First-principles data

When the Ca<sub>2</sub>AgGaN (010) surface (P2<sub>1</sub>/m, #11) (thickness t = 5.4 Å) is calculated with HSE06 hybrid DFT, the workfunction is 2.88 eV.

When a Ga-on-Zn substitution (Ga<sub>Zn</sub>) (9-fold site) in Y<sub>3</sub>Zn<sub>4</sub>Al<sub>7</sub> (C2/m, #12) (sublattice concentration 1/12) is calculated with DFT (PBEsol), the density of states within about 0.4 eV of the Fermi energy is 0.358 states/eV per atom.

We ran r2SCAN meta-GGA on Ba<sub>3</sub>Zr<sub>2</sub>PbO<sub>9</sub> (P-3m1, #164) and found that its theoretical largest energy gap near the Fermi level is 3.352 eV and its theoretical occupied-unoccupied gap is 3.352 eV.

When Rb13Ba2Au5Br10 (P1) (close pair) is calculated with HSE06 hybrid DFT (remark: doubtful: it includes the strain energy of another functional's geometry), the pair interaction energy (negative = attractive) is 0.207 eV.